Calculations on ScMg3 in P4/mmm with DFT-r2SCAN yield a minimum Mg–Mg interatomic distance of 3.10 Å and a shortest Sc–Mg distance of 3.10 Å.

Calculations on V2MoRu5 in Fmm2 with DFT-r2SCAN yield a shortest V–Ru distance of 2.47 Å, a shortest Mo–Ru distance of 2.57 Å and a minimum Ru–Ru interatomic distance of 2.65 Å.

Calculations on La2Pt4GaAl in P-3m1 with DFT-r2SCAN yield a shortest Pt–Al distance of 2.61 Å, a shortest Pt–Ga distance of 2.61 Å and a shortest La–Pt distance of 3.12 Å.

With r2SCAN+rVV10, we obtain for C26H36N2O4 in P-1 a shortest H–O distance of 1.03 Å, a shortest C–H distance of 1.08 Å, a shortest C–N distance of 1.28 Å, a shortest C–O distance of 1.34 Å and a minimum C–C interatomic distance of 1.38 Å.

Calculations on Ba2CaCuSb2F14 in C2/c with r2SCAN+U yield a shortest Cu–F distance of 1.87 Å, a shortest Sb–F distance of 2.02 Å, a shortest Ca–F distance of 2.27 Å and a shortest Ba–F distance of 2.61 Å.

With DFT-r2SCAN, we obtain for Na4ZrMo4O16 in I41/a a shortest Mo–O distance of 1.73 Å, a shortest Zr–O distance of 2.22 Å and a shortest Na–O distance of 2.32 Å.

With r2SCAN+rVV10, we obtain for CsLiNd2Se4 in Cmcm a shortest Li–Se distance of 2.51 Å, a shortest Nd–Se distance of 2.93 Å and a shortest Cs–Se distance of 3.52 Å.

With r2SCAN+rVV10, we obtain for Ba2Pd4AgBi3 in P-4m2 a shortest Pd–Bi distance of 2.73 Å, a shortest Pd–Ag distance of 2.74 Å and a shortest Ba–Ag distance of 3.61 Å.

With r2SCAN+rVV10, we obtain for BiSn4Se5 in I4 a shortest Sn–Se distance of 2.85 Å and a shortest Bi–Se distance of 2.98 Å.

Calculations on La4C2N5 in C2/m with DFT-r2SCAN yield a shortest C–N distance of 1.42 Å and a shortest La–N distance of 2.49 Å.

With r2SCAN+U, we obtain for YMoF6 in R-3 a shortest Mo–F distance of 2.06 Å and a shortest Y–F distance of 2.17 Å.

Calculations on Na3In2GaO6 in C2/m with DFT-r2SCAN yield a shortest Ga–O distance of 2.04 Å, a shortest In–O distance of 2.19 Å and a shortest Na–O distance of 2.36 Å.

Calculations on Er2Ru3Si5 in Ibam with DFT-r2SCAN yield a shortest Ru–Si distance of 2.35 Å and a shortest Er–Si distance of 2.95 Å.

With DFT-r2SCAN, we obtain for LuCuIn in P-62m a shortest Cu–In distance of 2.69 Å and a shortest Lu–Cu distance of 2.93 Å.

Calculations on BiB4O6(OH)3 in P-1 with r2SCAN+rVV10 yield a shortest H–O distance of 0.98 Å, a shortest B–O distance of 1.35 Å and a shortest Bi–O distance of 2.14 Å.

Calculations on MgPdAu in Cm with DFT-r2SCAN yield a shortest Mg–Pd distance of 2.75 Å, a shortest Mg–Au distance of 2.78 Å and a shortest Pd–Au distance of 2.78 Å.

Calculations on Rb2PuF6 in P-3m1 with DFT-r2SCAN yield a shortest Pu–F distance of 2.16 Å and a shortest Rb–F distance of 2.87 Å.

Calculations on Cu4BiP10 in R3m with DFT-r2SCAN yield a minimum P–P interatomic distance of 2.19 Å, a shortest Cu–P distance of 2.22 Å and a shortest Cu–Bi distance of 2.88 Å.

Calculations on PtAu3In2 in C2/m with DFT-r2SCAN yield a shortest Pt–In distance of 2.72 Å and a minimum Au–Au interatomic distance of 2.83 Å.

With r2SCAN+rVV10, we obtain for Mg5GeBr12 in C2/m a shortest Mg–Br distance of 2.67 Å and a shortest Ge–Br distance of 2.79 Å.

With DFT-r2SCAN, we obtain for YRhIrGe2 in I-4m2 a shortest Ir–Ge distance of 2.45 Å, a shortest Rh–Ge distance of 2.45 Å and a shortest Y–Ge distance of 3.17 Å.

Calculations on KHC5O4S2 in P21/c with r2SCAN+rVV10 yield a shortest H–O distance of 1.09 Å, a shortest C–O distance of 1.23 Å, a minimum C–C interatomic distance of 1.35 Å, a shortest C–S distance of 1.74 Å and a shortest K–O distance of 2.67 Å.

Calculations on MnGe5Cl12 in C2/m with r2SCAN+U+rVV10 yield a shortest Mn–Cl distance of 2.55 Å and a shortest Ge–Cl distance of 2.67 Å.

With DFT-r2SCAN, we obtain for YAu5 in P-62m a minimum Au–Au interatomic distance of 2.96 Å and a shortest Y–Au distance of 2.97 Å.

With DFT-r2SCAN, we obtain for Sr2PdSi in Amm2 a shortest Pd–Si distance of 2.42 Å, a shortest Sr–Si distance of 3.13 Å and a shortest Sr–Pd distance of 3.14 Å.

Calculations on Rb3Sb2I6Cl3 in P-3m1 with r2SCAN+rVV10 yield a shortest Sb–Cl distance of 2.85 Å, a shortest Sb–I distance of 2.85 Å, a shortest Rb–Cl distance of 3.60 Å and a shortest Rb–I distance of 3.94 Å.

Calculations on NaPuSnCl6 in P-31c with r2SCAN+rVV10 yield a shortest Pu–Cl distance of 2.72 Å, a shortest Na–Cl distance of 2.75 Å and a shortest Sn–Cl distance of 2.84 Å.

Calculations on Ti3Ta in Imm2 with DFT-r2SCAN yield a shortest Ti–Ta distance of 2.76 Å and a minimum Ti–Ti interatomic distance of 2.78 Å.

With r2SCAN+rVV10, we obtain for In2BiSe in I41/amd a shortest In–Se distance of 2.85 Å and a shortest In–Bi distance of 3.03 Å.

With DFT-r2SCAN, we obtain for Sc4Pt2AgAu in R-3m a shortest Sc–Pt distance of 2.83 Å, a shortest Sc–Au distance of 2.88 Å and a shortest Sc–Ag distance of 2.89 Å.

Calculations on Cu3Au3Al2 in Pmmm with DFT-r2SCAN yield a shortest Cu–Au distance of 2.63 Å, a minimum Cu–Cu interatomic distance of 2.63 Å and a shortest Au–Al distance of 2.64 Å.

Calculations on Mg6Sn5Bi in Immm with DFT-r2SCAN yield a shortest Mg–Sn distance of 3.12 Å and a shortest Mg–Bi distance of 3.17 Å.